Calculated properties

Calculations on an O atom (bonded to 2 In and 1 Ga; 3.23 Å from the defect) at an O vacancy holding one H (charge +1; as H on metal; the missing O was bonded to 1 In, 1 Ga and 1 Zn; nearest metals Ga at 1.7 Å, Zn at 2.0 Å, In at 2.3 Å, Ga at 2.8 Å and Ga at 3.3 Å) in amorphous InGaZnO4 of low density (5.53 g/cm³) with r2SCAN meta-GGA (remark: such values missed their lab check; a learned potential made the glass; includes a lasting rearrangement of the glass) yield a ¹⁷O quadrupole coupling constant (C_Q) of 5.30 MHz and a quadrupole asymmetry parameter η of 0.42.